Compound; Space group; System; Functional; Remark; Result
Ta4Co5; I4/mmm, No. 139; -; DFT (r2SCAN); -; "G 87 GPa; E 231 GPa"
ZnScCrS4; Imma, No. 74; neutral chromium vacancy (VCr), Cr-rich; DFT (r2SCAN); -; formation energy 5.91 eV
ScAl2Ge; I4/mmm, No. 139; -; DFT (r2SCAN); -; volume per atom 17.3 Å³ per atom
LaP7; P21/c; Si on P's site; r²SCAN, against HSE06's band edges; -; "donor energy level below the bottom of the conduction band 0.69 eV; ionization energy of the deepest defect level, measured from the nearer band edge 0.69 eV; acceptor CTL w.r.t. VBM 0.75 eV; classical energy barrier to non-radiative capture at the defect 0.28 eV; acceptor-related emission peak energy 0.52 eV"
Aurivillius-phase Bi2W2O9; Pbcn, No. 60; -; r²SCAN+rVV10; -; "G 55 GPa; E 134 GPa"
MgAg7; Fm-3m; -; DFT (r2SCAN); -; volume per atom 17.4 Å³ per atom
Fe6CoAl; R-3m, No. 166; (10-10) facet; DFT (r2SCAN); -; surface formation energy 2.57 J/m2
orthorhombic zinc monoarsenide; -; -; DFT (r2SCAN); -; lowest antisite pair formation energy 2.20 eV
Zr3AuN; Cmcm; -; hybrid DFT (HSE06); -; calculated band gap E_g 0.00 eV
CdZn2S3; Cc, No. 9; neutral cadmium vacancy (VCd), Cd-rich; r²SCAN+rVV10; -; formation energy 4.26 eV
TbPt2In; P63/mmc; (10-12) surface; DFT (r2SCAN); on (10−12), with the saddle 0.76 eV below the gas; dissociative adsorption barrier of gas-phase H2O (r2SCAN) 0.00 eV
BaTi2As2O; P4/mmm, No. 123; (001) facet; DFT (LDA); -; surface formation energy 0.71 J/m2
MgIn2S4; Imma; (103) surface; DFT (r2SCAN); -; surface formation energy 0.59 J/m2
Pr2NdSi2; P4/mbm, No. 127; -; DFT (r2SCAN); -; average energy of a set of vacancies 1.70 eV
Ca3TiV12O32; C2/m, No. 12; -; hybrid DFT (HSE06); -; "mass density 3.44 g/cm³; energy relative to competing phases 43 meV atom⁻¹"
CuZn2GaS4; I-42m, No. 121; -; hybrid DFT (HSE06); -; "calculated minimum direct band gap 2.68 eV; calculated E_g (with SOC) 2.68 eV"
Lu6WO12; R-3, No. 148; -; r²SCAN+rVV10; -; magnetic moment per atom 0.00 μ_B/atom
alpha-silver gallium oxide; R-3m, No. 166; -; r²SCAN+U; -; mass density 7.27 g/cm³
Fe5Ni4; I4/mmm, No. 139; -; DFT (r2SCAN); -; "⟨γ⟩_Wulff 2.46 J/m2; proportion of the equilibrium particle surface occupied by the dominant facet type 44 %; flatness of the equilibrium crystal habit 1; equilibrium crystal shape (ECS) elongation 1.017; Wadell sphericity of the Wulff polyhedron 0.95; 5 nm particle formation energy 0.131 eV atom⁻¹"
Hg8Zn3RuTe12; P1, No. 1; -; r²SCAN+rVV10; -; E_f -0.17 eV atom⁻¹
Na3Sr3Bi2P; P-62m; -; evGW0; -; calculated band gap E_g 1.61 eV
Ho8Cr7SbO32; I222, No. 23; -; r²SCAN+U; 4f moments left out; magnetic moment per atom 0.15 μ_B/atom
CaNi2SiP; P4/nmm, No. 129; (100) facet, no spin; DFT (r2SCAN); -; workfunction 3.97 eV
AlTi3N2; P63/mmc; -; DFT (r2SCAN); -; volume per atom 11.8 Å³ per atom
HfZr2N4; Cmc2_1, No. 36; -; DFT (r2SCAN); -; "mass density 8.16 g/cm³; cohesive energy 7.09 eV atom⁻¹"
Ta2NbIr; Fm-3m, No. 225; -; DFT (r2SCAN); -; volume per atom 16.6 Å³ per atom
BiCu4Al3(SO4)8; C2/m, No. 12; (20-1) facet; DFT (r2SCAN); -; valence band maximum below the vacuum level 5.37 eV
Ca16SnSi7O32; P1, No. 1; no spin; DFT (r2SCAN); -; calculated band gap E_g 4.54 eV
thortveitite-type cadmium pyroarsenate; -; (110) facet; DFT (r2SCAN); -; surface formation energy 0.55 J/m2
NiCoV4O12; C2, No. 5; -; r²SCAN+U (on a learned potential's structures, which DFT didn't relax again where its forces were small, with any size correction from that potential's own relaxations); -; lowest energy barrier for long-range migration of interstitial Cu 0.917 eV
Ti3ZnN; Cmcm, No. 63; -; DFT (r2SCAN); -; "equilibrium crystal shape (ECS) elongation 1.04; flatness of the equilibrium crystal habit 1.17; proportion of the equilibrium particle surface occupied by the dominant facet type 30 %; ⟨γ⟩_Wulff 2.17 J/m2; 5 nm particle formation energy -0.772 eV atom⁻¹; Wadell sphericity of the Wulff polyhedron 0.94"
Ba3WN4; Pbca; face: (1 0 2); a learned potential, on slabs that it relaxed and DFT didn't; -; "area-weighted surface energy of the Wulff shape (MLIP-relaxed slabs, no DFT relaxation) 0.76 J/m2; percentage area of the dominant form in the equilibrium habit, from slabs optimised with a machine-learned interatomic potential and not DFT 49 %; flatness of the Wulff construction from slabs optimized with a machine-learned interatomic potential and not with DFT 1.178; elongation of the equilibrium crystal shape from slabs relaxed with a machine-learned potential rather than DFT 1.17; Wulff shape sphericity (MLIP-relaxed slabs, no DFT relaxation) 0.87; proportion of the equilibrium habit covered by {102} faces, based on MLP-relaxed slabs without DFT re-relaxation 9 %"